Calculated properties

| Crystal | Symmetry | Functional | Formation energy from the elements [eV per atom] |
|---|---|---|---|
| RbLuZnWO₆ | P2₁, No. 4 | r2SCANh | -2.6 |